Computed values

- InAl3As4 in P-43m, Sn on Al's site, an ordered alloy: r²SCAN Bader charge of the Sn atom (defect charge +1) 0.88 e
- MgAl2O4 spinel, Sn-on-Al substitution (Sn_Al): r²SCAN Bader charge of the Sn atom (defect charge +1) 2.55 e, Bader charge of the Sn atom (defect charge -1) 1.36 e
- SnF4(001), top Sn atom (originally bonded to 6 F) carrying 2 C2H5 (the surface has 2 F fewer), 1.65 nm² cell: r²SCAN+rVV10 (remark: a state may be metastable) Bader charge of the Sn atom 2.30 e, total Bader charge of the ligands -0.31 e, outward displacement of the Sn atom 0.37 Å, length of the Sn atom's shortest bond to the surface 2.05 Å, number of the Sn atom's remaining bonds to the surface 3